With r2SCAN on r2SCAN+rVV10 geometries, we obtain for a surface Ru atom (bonded to H and 9 Ru; 0.1 Å below the adsorbate-free surface's top heavy atom) beside the adsorbed product of the step Ta(NMe2)5 → Ta(NMe2)4* + NMe2* on bare Ru(0001) surface (coverage 0.99 per nm²) (remark: the product may have lower forms) a Bader atomic charge q(Ru) in the electronic ground state of 0.00 e and a net Bader charge of the core-ionized ruthenium atom, core-hole charge included of -0.28 e.
Calculations on a surface Ru atom (bonded to 6 Al and 4 Ru, and to Si and Cl of the adsorbate; 0.2 Å above the adsorbate-free surface's top heavy atom; one of 2 alike) beside reacted SiMeCl3 (split into CH3Si (on Al and Ru) and 3 × Cl (on Al and Ru)) on bare RuAl(110) (coverage 1.00 per nm²) with r2SCAN on r2SCAN+rVV10 geometries (remark: other products may be lower) yield a Bader atomic charge q(Ru) in the electronic ground state of -1.66 e and a net Bader charge of the core-ionized ruthenium atom, core-hole charge included of -1.51 e.